{"compound": "Cu-Y metallic glass (26 at.% Y, balance Cu)", "method": "r2SCAN meta-GGA", "remark": "a learned potential made the glass; not converged", "absolute thermoelectric power at 300 K [μV/K]": 0.6}